Simulation summary

compound; space group; theory; formation energy from the elements [eV atom⁻¹]
trigonal Tb18Pb8I18Cl; P-3m1, No. 164; r2SCAN+rVV10; -1.29
Ba2NiF6; I4/mmm; r2SCAN+U+rVV10; -3.60
InGa3Se5; I212121; r2SCAN+rVV10; -0.60
trigonal Pt2Ti4C3; P-3m1, No. 164; r2SCAN; -0.91
tetragonal Zn2SiS4; I-4, No. 82; r2SCAN; -0.86
Ni5Zn3Ga2; C2/m; r2SCAN; -0.32
monoclinic ZnCu3Ni12V4; P21/m, No. 11; r2SCAN; -0.17
cubic Al5AgS8; F-43m, No. 216; r2SCAN+rVV10; -1.14
MnSi2; I4/mmm; r2SCAN; -0.20
monoclinic AuBO3; P21/m, No. 11; r2SCAN+rVV10; -1.24
SrTa4O11; P6322; HSE06; -3.06
orthorhombic Rh3ErSi2; Cccm, No. 66; r2SCAN; -1.11